Computed values

According to DFT-r2SCAN, an O atom (bonded to 4 Zn; 3.97 Å from the defect) at an O vacancy (charge 0; the missing O was bonded to 4 Zn; nearest metals Zn at 1.3 Å, Zn at 1.7 Å, Zn at 1.8 Å, Zn at 2.9 Å and Zn at 3.5 Å) in amorphous Ga-Zn oxide (Ga:Zn = 1:5) (remark: such values missed their lab check; a learned potential made the glass) has a ¹⁷O C_Q of -2.36 MHz and a ηQ of 0.59.

According to RPBE, a single Ir adatom at an A step (with a square microfacet) of Ni(111) has a step-foot site energy referenced to the terrace of -1.255 eV.

At the harmonic transition-state theory on r2SCAN+rVV10//rev-vdW-DF2 level, the reaction Zr(C2H5)CpCl2* → Zr(C2H4)CpCl2* + H* on Al-terminated D023-ZrAl3(110) (remark: the same calculation in rev-vdW-DF2 missed its lab check on barriers; a bond is so stretched that an adsorbate may be little more than its pieces; the barrier may be too low, as DFT didn't follow the whole path; the barrier may be far too high, as the path may not begin at the reactant's lowest pose) shows a log10(kf/s⁻¹) at 200 °C of 2.7, a log10(kf/s⁻¹) at 300 °C of 4.5 and a log10(kf/s⁻¹) at 400 °C of 5.8.

According to r2SCAN+rVV10, the etch step (*N)2Si(OH)2 + H2O(g) + H2O(g) → (*N)Si(OH)3 + *NH + H2O(g) (H2O breaking the Si-N back bond, with a second H2O as the proton's relay; once the site has reacted with 1 H2O; the site also has a dative bond to *NH2) on β-Si3N4(0001) with surface group densities of 6.0 nm⁻² for NH2 and 6.0 nm⁻² for NH (1.50 nm² slab model) (remark: not checked against measurements) has a simultaneous adsorption energy of both reactant molecules (below zero when bound) of -1.23 eV.

According to r2SCAN molecular dynamics, one impact of a neutral 50 eV Ar atom on α-cristobalite SiO2(101), 4.9 ≡Si–OH per nm² (incident along the normal, aimed at a point 0.1 Å from the highest Si atom, on a line that passes 0.87 Å from O at the top and 1.68 Å from H 0.1 Å above the top, slab at 0 K, depths below the host's highest atom, negative above it) (remark: one trajectory, not a mean) has a projectile kinetic energy Ek at time 27.4 fs of 11.58 eV, a projectile kinetic energy Ek at time 37 fs of 3.19 eV, a projectile kinetic energy Ek at time 65.1 fs of 4.49 eV, a projectile kinetic energy Ek at time 91.9 fs of 4.32 eV, a projectile kinetic energy Ek at time 133.4 fs of 4.27 eV and a projectile kinetic energy Ek at time 161 fs of 4.32 eV.

According to PBEsol on HSE06 geometries, Sr_Hf–V_O in monoclinic hafnia (charge -1, spin 1/2, on the O site with 3 Hf at a mean 2.08 Å, about C1 symmetry, nucleus: O with 3 Hf at 2.05 to 2.16 Å, 3.72 Å from the atom with the most spin) has a Fermi contact hyperfine coupling a_iso of ¹⁷O of -9.18 MHz, a ¹⁷O anisotropic hfi parameter (A∥ − a)/2 of -1.31 MHz, a ¹⁷O NQCC of 1.28 MHz and a Voronoi spin population of the atom of 0.039 electrons.

According to PBEsol on r2SCAN geometries, Li_Nb in diniobium nitride (#162) (remark: not checked against measurements) has a dissolution energy of Li with elemental bulk Li and Nb as reference states of 1.32 eV.

According to DFT-HSE06, Cl_O–N_O in monoclinic zirconium dioxide (#14) (charge +1, spin 1/2, on the O site with 3 Zr at a mean 2.09 Å and the O site with 3 Zr at a mean 2.09 Å, about C1 symmetry, nucleus: Cl with 3 Zr at 2.42 to 2.63 Å and 3 O at 2.65 to 2.71 Å, part of the defect, 2.8 Å from the atom with the most spin) (remark: this charge is never the stable one; the isotropic part lacks core polarization; in a test radical the isotropic part was over 25% off the all-electron value) has a ³⁵Cl isotropic HFCC of -0.19 MHz and an anisotropic ³⁵Cl hyperfine parameter b (A∥ = a + 2b) of 0.62 MHz.

According to rev-vdW-DF2//r2SCAN+rVV10, the ligand transfer F* + AlCl3 → Cl* + AlFCl2, which hands Cl to a top Al atom (originally bonded to 2 O and 2 F) on amorphous Al2O3 film surface carrying 7.2 fluorine atoms per nm² (A = 1.11 nm² per surface cell) (remark: not checked against measurements; one patch of a glass that a learned potential made; the surface is metastable, as it has a lower form) has a binding energy of the reactant on the surface before reaction (negative if bound) of -1.70 eV, a reaction energy at infinite separation of both reactants and products of 0.00 eV, a ΔE_rxn (separated reactants → adsorbed products, before desorption) of -1.53 eV and a product desorption energy of 1.53 eV.

According to DFT-r2SCAN, dissolved Ga in NbAl3 (I4/mmm) (rich limits set by the pure elements or spontaneous vacancies, ignoring other compounds) (remark: this method missed its lab check) has an equilibrium activation energy Q for diffusion via Al vacancies in the Nb-rich limit, measured from its lowest-energy site of 2.90 eV and an equilibrium activation energy for diffusion by the Al vacancy mechanism, relative to its most stable site (Al-rich limit) of 3.54 eV.

According to HSE06 on r2SCAN geometries, an O atom (bonded to 1 Ga and 2 Zn; 2.88 Å from the defect) at an O vacancy holding one H (charge -1; as H on metal; the missing O was bonded to 1 In, 1 Ga and 2 Zn; nearest metals Ga at 1.7 Å, Zn at 1.9 Å, In at 2.1 Å, Zn at 2.2 Å and Zn at 3.4 Å) in melt-quenched amorphous InGaZnO4 (quench rate 270 K/ps) (remark: such values missed their lab check; a learned potential made the glass; metals trap two of the electrons, and in HSE06 such forms are almost never as stable as charge +1) has a ¹⁷O C_Q of 3.78 MHz.

According to rev-vdW-DF2, the reaction Rh(acac)(cod)* → Rh(acac)* + cod* on Rh(111) precovered with 4.5 C2H5 per nm² (1.57 nm² cell, acac: acetylacetonate, cod: 1,5-cyclooctadiene) (remark: this method missed its lab check on clean surfaces' barriers) has an ETS − EIS, with the adsorbed reactant as initial state of 2.51 eV and a transition-state energy referenced to the vapor-phase reactant of 1.74 eV.

According to TASK, N on O's site with added H near the interface of amorphous Al2O3 on amorphous InGaZnO4 (2.5 Å into the amorphous InGaZnO4 from interface 1) (remark: one site in one model; a metastable level in HSE06; the glass itself may hold the carrier; the passivant doesn't stay bonded at the defect; includes a wider rearrangement of the stack; an unsure charge correction; the same calculation in HSE06 missed its lab check) has a (+5/+4) charge transition level above the a-InGaZnO4 VBM of 2.05 eV.

According to LDA on r2SCAN+rVV10 geometries, a substrate-free Hf0.5Zr0.5O2 film 6 cation layers thick, cut parallel to the (101) plane of the tetragonal P42/nmc crystal (indexed on a 3.6 × 3.6 × 5.2 Å cell, Hf and Zr in alternate planes, bare, doped with 1 Ta for Hf and 1 N for O per 45 Å² cell, dopants in the second cation layer) (remark: not checked against measurements; the doped film is only metastable) has a ΔE_sol for host + monoclinic TaON → doped host + monoclinic HfO2 of 0.498 eV per Ta and an E_vac offset change vs. undoped film (dopant-side face − far face) of -1.02 eV.

According to r2SCAN ΔSCF, In_Ga–Li_i in beta-gallium(III) oxide (#12) (charge +1, on the Ga site with 6 O at 1.94 to 2.07 Å, atom: In with 6 O at 2.07 to 2.21 Å, part of the defect) (remark: such values missed their lab check, which had only other elements) has an In 3d BE shift referenced to the indium-on-gallium defect with charge 0 of 0.43 eV, an In 3d initial-state CLS vs. In_Ga (q = 0) of 0.42 eV and a final-state screening term in ΔEB(In 3d) relative to In_Ga(q = 0) of 0.01 eV.

At the B3LYP-D4/C-PCM level, the second transition state in the aqueous cleavage of the Si-O bond of Si(OSiH3)3-OH (a cluster model of SiO2) by OH⁻ with N(CH3)4⁺ (3 further explicit waters, etchant at 1 mol/L, its parts already together, associative path; at this point: Si-O breaks and H transfer) shows a distance between the central Si and the leaving O of 2.408 Å and an imaginary frequency (absolute value) of 186 cm-1.

At the LAK on r2SCAN geometries level, a Ga atom (with a share of the trapped electrons; neighbours O at 1.85, 1.91 and 1.92 Å; nearest metal Ga at 2.37 Å; 1.66 Å from the defect) at an O vacancy holding one H (charge -1; as H on metal; the missing O was bonded to 3 Ga; nearest metals Ga at 1.7 Å, Ga at 1.7 Å, Ga at 1.7 Å, Ga at 3.5 Å and Ga at 3.7 Å) in amorphous In-Ga-Zn-O (In:Ga:Zn = 1:4:1) (remark: such values missed their lab check; a learned potential made the glass; metals trap two of the electrons, and in HSE06 such forms are almost never as stable as charge +1; the sign means little, as η is near 1) shows a ⁷¹Ga quadrupolar coupling constant C_Q of -19.6 MHz and a ηQ of 0.85.

According to DFT-r2SCAN, Si-substituted GaP (F-43m, 1.56% Si occupancy on the P site, 3.9×10²⁰ cm⁻³) (periodic dopants in the neutral charge state, lattice vectors of the r2SCAN-relaxed undoped host, spin-orbit effects omitted) (remark: not checked against measurements) has an energy shift upon doping of the lowest component of the split valence band maximum of -0.354 eV, a lowest-sublevel spectral weight of the split valence band edge Ev of 14 %, a shift of the second-lowest VBM sublevel (doped − undoped) of 0.114 eV and a spectral weight carried by the second-lowest component of the split valence band maximum of 85 %.

According to DFT (LDA), a perovskite SrZrO3 supercell of 8 formula units with 2 Zr replaced by Ta and 1 Sr removed (minimum-energy configuration among those sampled, fully optimized, P1 symmetry, a ≤ b ≤ c in pseudocubic notation) (remark: not checked against measurements; the cell is polar, so this may be a frozen ferroelectric's response; includes local shifts around the defects) has a formal-charge ionic polarization of 4.6 μC cm⁻².

At the LAK on r2SCAN geometries level, an O atom (bonded to 3 In and 1 Ga; 3.17 Å from the defect) at an O vacancy holding two H (charge +2; as one H on metal and a hydroxyl; the missing O was bonded to 2 In and 2 Zn; nearest metals In at 1.9 Å, Zn at 2.1 Å, Zn at 2.2 Å, In at 2.6 Å and Zn at 3.7 Å) in amorphous In-Ga-Zn-O (In:Ga:Zn = 5:1:3) (remark: such values missed their lab check; a learned potential made the glass) shows a ¹⁷O C_Q of -1.29 MHz.

According to DFT-r2SCAN, interstitial manganese (Mn_i) diffusion in palladium silicide (#189) (remark: not checked against measurements) has an Em in the (001) plane of 2.98 eV, an upper bound on the migration barrier for three-dimensional diffusion of 3.46 eV and a highest saddle-point energy along the Mn diffusion path relative to bulk Mn of 3.18 eV.

At the PBEsol on r2SCAN geometries level, Pt substituting for W in amorphous WSi2 (mean value over the sites sampled) (remark: not checked against measurements; a learned potential made the glass) shows a site-substitution energy against elemental bulk Pt and W of -0.34 eV.

At the DFT-r2SCAN level, an In atom (neighbours O at 2.04, 2.06, 2.20, 2.24 and 2.33 Å; nearest metal In at 2.95 Å) in amorphous In-Ga-Zn-O (In:Ga:Zn = 3:2:1) (defect-free, melt-quenched sample 8) (remark: not checked against measurements; a learned potential made the glass) shows an initial-state In 1s core-level binding energy shift relative to the In average in the defect-free film of -0.04 eV.

According to DFT (LDA), a bilayer of HfSSe (Se-Hf-S from the bottom) on GaSe in AbbA BcA stacking (sites lettered from the bottom, anions in capitals, strained to a common lattice) (remark: not checked against measurements) has a vdW gap d_vdW (atomic plane to atomic plane) of 2.994 Å, a change in electrostatic potential from the bottom vacuum to the top vacuum of -44.4 mV, an ω_shear (rigid layers) of 15.5 cm-1 and an interlayer breathing mode frequency in the rigid-layer approximation of 29.4 cm-1.